* monoclinic SrTiGeO5 [P21/c]: HSE06 (on a learned potential's structures, which DFT didn't relax again where its forces were small, with any size correction from that potential's own relaxations, and in HSE06's lattice) migration barrier for interstitial Cu along the easiest path, by HSE06 1.336 eV
* triclinic Ba8Sr7Bi8In8RhO48(001) [P1]: DFT-r2SCAN surface energy 1.05 J/m2
* Sr3Ga2O6 [I4/mmm]: DD-r²SCANH with spin-orbit coupling calculated band gap 4.01 eV
* orthorhombic Zr3GaO [Cmcm]: DFT (LDA) bulk modulus 165 GPa
* rhombohedral Tl2Zn3F8 [R-3m]: r²SCAN+rVV10 formation energy -2.37 eV/atom
* cubic In7Ga24VN32(110) [P-43m]: DFT-r2SCAN surface energy 1.76 J/m2
* Zn2NCl [Pna21]: DFT-r2SCAN volume 16.9 Å³/atom
* tetragonal AgZnGaS3 [I-42d]: DD-RSH-CAM with spin-orbit coupling calculated band gap 3.00 eV
* A15 Ta3Sn(321): r²SCAN+rVV10 surface energy 2.50 J/m2
* Hf15PtC8N8 [P1]: DFT-r2SCAN shear modulus 169 GPa, Young's modulus 412 GPa
* La2MoO6 [I41/acd], (112) surface: r²SCAN+rVV10 surface energy 0.88 J/m2
* chalcopyrite ZnSiAs2 [I-42d]: r²SCAN+rVV10 calculated least direct gap 1.35 eV; vs expt.: smallest direct gap = 2.13 eV (chalcopyrite, 300 K, A transition, pseudodirect material)
* Ni2GeSi [P21/m]: DFT-r2SCAN shear modulus 80 GPa, Young's modulus 206 GPa
* orthorhombic VCoP(210) [Pnma]: DFT-r2SCAN adsorption energy of whole NH3 in r2SCAN -1.16 eV
* FeGaGe [Fddd]: DFT-r2SCAN net magnetic moment 0.65 μB/atom
* halite (NaCl): r²SCAN+rVV10 density 2.25 g/cm³, energy above competing phases -508 meV/atom, cohesive energy 3.37 eV/atom; vs expt.: density = 2.2 g/cm³ (halite), cohesive energy = 153 kcal/mol (six-coordinate structure)
* orthorhombic DyPdCd2(001) [Cmcm]: DFT-r2SCAN surface energy 1.08 J/m2
* triclinic Sc6Hf30N24F [P1], no spin: DFT-r2SCAN volume 13.7 Å³/atom
* Mo24Si7P [Im-3]: DFT-PBEsol formation energy -0.36 eV/atom
* RuTaO4 [Cmmm]: DFT-r2SCAN (remark: the magnetic order is undecided) largest atomic moment 0.67 μB, magnetisation 0.18 T, size of the spin polarisation at Fermi level 80 %, lead of parallel spins over the best other order 1 meV per magnetic atom
* rhombohedral Fe4CoGa2(0001) [R-3m]: DFT-r2SCAN (remark: on (0001), nearest to Co) barrier to splitting adsorbed NH3 in r2SCAN 1.42 eV, barrier to splitting gaseous NH3 in r2SCAN 0.51 eV, energy of NH3's fragments side by side in r2SCAN -0.07 eV, transition-state energy for splitting NH3 in r2SCAN 0.515 eV
* Co10GeB3 [Fm-3m]: DFT-r2SCAN energy of the cheapest swap of two unlike atoms 0.74 eV
* triclinic BaZnP2O7 [P-1]: DFT-r2SCAN density 4.34 g/cm³, energy above competing phases -22 meV/atom, cohesive energy 5.37 eV/atom
* monoclinic WNi [P21/m]: DFT-r2SCAN shear modulus 85 GPa, Young's modulus 231 GPa